Calculated properties

formula & symmetry & case & functional & remark & result \\
\hline
Mg2Rh5NiB2 & P4/mbm & neutral antisite magnesium on the nickel sublattice, 40-atom cell, μi = μi(pure element) & HSE06 & doubtful: it includes the strain energy of another functional's geometry & defect formation energy -1.12 eV \\
Al6C3N2 & R-3m & substitutional rhodium impurity at the aluminum site (next to 1 N), 1 of 24 replaced & CAM-B3LYP & doubtful: the moment doesn't fit the electron count, so bands are partly filled on this k-mesh & calculated width of the largest electronic gap close to EF 1.856 eV; calculated E_LUMO − E_HOMO 0.000 eV; net μ_spin per cell 1 μ_B; largest atomic spin magnetic moment 0.556 μ_B \\
ordered Sn0.4Ge0.6Se0.2Te0.8 & Cm & neutral antisite tellurium on the germanium sublattice (site 2 of 3), cell size N_atoms = 30 & rVV10 & - & calculated E_LUMO − E_HOMO 0.000 eV \\
Ir3PtGe4 & Pm & neutral Ir vacancy (site 1 of 3), 32-atom cell & BLYP & - & density of states within about 0.4 eV of the Fermi energy 0.321 states/eV per atom \\
CaCdPb (10-10) & P-62m & 20.0 Å thick layer & LDA & - & electron work function 2.85 eV \\
MgCdZn4S6 & Cm & - & MACE-MPA-0 (machine-learned potential) & - & mean atomic volume 21.6 Å^3/atom \\
W4B3 & - & (010) film, about 8 Å thick & vdW-DF3-opt1 & - & electron work function 4.89 eV \\
Ti4WC4N & R-3m & neutral tungsten vacancy, 40-atom cell, μi = μi(pure element) & MACE-MPA-0 (machine-learned potential) & - & defect formation energy 4.93 eV \\